With DFT-r2SCAN, we obtain for an O vacancy (charge +1; the missing O was bonded to 1 In, 1 Ga and 2 Zn; nearest metals Ga at 1.9 Å, Zn at 2.2 Å, Zn at 2.3 Å, In at 2.5 Å and Zn at 3.3 Å) in amorphous form of InGaZnO<sub>4</sub> (remark: not checked against measurements; a learned potential made the glass; it may ionize in a larger cell; this form is never the stable one in HSE06) an RMS field spread σ<sub>B</sub> of the whole In, Ga and H EPR hyperfine pattern about its center of gravity of 71.9 mT, a second-moment width √M<sub>2</sub> of the full In, Ga and H ESR hyperfine envelope omitting the nucleus with the largest share of M<sub>2</sub> of 35.8 mT and a spin-density participation ratio normalised to a cell of about 170 atoms of 0.053.